| Compound | Case | Method | Remark | Thermochemical threshold energy at 0 K [eV] |
|---|---|---|---|---|
| the gas-phase ion-pair formation e⁻ + Si(NH2)(OMe) → Si(OMe)⁺ + NH2⁻ + e⁻ | - | r²SCAN-D4//ωB97X-D3(BJ) | not checked against measurements | 10.10 |
| gas-phase dissociative electron attachment e⁻ + AlH(NEt2) → AlH⁻ + NEt2 | - | B2GP-PLYP-D3(BJ)//ωB97X-D3(BJ) | not checked against measurements | 2.38 |
| gas-phase dissociative ionization e⁻ + Ir(Me-amd)(C2H4) → Ir(Me-amd)⁺ + C2H4 + 2 e⁻ | Me-amd: N,N'-dimethylacetamidinato | PBE0-D3(BJ)//ωB97X-D3(BJ) | not checked against measurements | 8.66 |
| EI fragmentation Hf(NCO)2 + e⁻ → [NCO]⁺ + Hf(NCO) + 2e⁻ (gas phase) | - | CCSD(T)//ωB97X-D3(BJ) | not checked against measurements | 17.08 |
| dissociative electron ionisation of an isolated OsO2F molecule into OsO2⁺, atomic fluorine and 2 outgoing electrons | - | ωB97M-V//ωB97X-D3(BJ) | not checked against measurements; spin-contaminated | 15.01 |
| gas-phase ion-pair formation e⁻ + ZnEt(NH2) → ZnEt⁺ + NH2⁻ + e⁻ | - | PBE0-D3(BJ)//ωB97X-D3(BJ) | not checked against measurements | 9.87 |
| the gas-phase ion-pair formation e⁻ + NiCl2(thf) → NiCl(thf)⁺ + Cl⁻ + e⁻ | thf: tetrahydrofuran | B2GP-PLYP-D3(BJ)//ωB97X-D3(BJ) | not checked against measurements | 7.22 |
| polar dissociation of an isolated ZrOF2 molecule to ZrOF⁺ and F⁻ by electron impact | - | CCSD(T)//ωB97X-D3(BJ) | not checked against measurements | 10.33 |